Computed values

Pt2Ni3 (space group I4/mmm), on the lattice of Pt2Ag3
functional: DFT (PBEsol)
density of states within about 0.2 eV of the Fermi energy: 1.787 states/eV per atom
spin polarization around the Fermi energy: -72.15 %
elastic stiffness coefficient c11: -74.29 GPa
elastic stiffness coefficient c12: -176.6 GPa
elastic stiffness coefficient c13: -318.1 GPa
elastic stiffness coefficient c33: -523.4 GPa